Simulation summary

GGA-PBEsol run on c-boron arsenide, W replacing B, q = -1, off-site relaxation to a geometry resembling W_i + neighboring vacancy (remark: rough, as its electronic state depends on the k-points) finished: distance from W to B (the nearest B among the neighbors of W and of its starting site) = 2.13 Å, distance from W to B (the 2nd to 3rd nearest B among the neighbors of W and of its starting site) = 2.16 Å, distance from W to As (the nearest As among the neighbors of W and of its starting site) = 2.45 Å, distance from W to As (the 2nd to 3rd nearest As among the neighbors of W and of its starting site) = 2.47 Å, distance from W to As (the 4th to 5th nearest As among the neighbors of W and of its starting site) = 2.59 Å, distance from W to As (the 6th nearest As among the neighbors of W and of its starting site) = 2.61 Å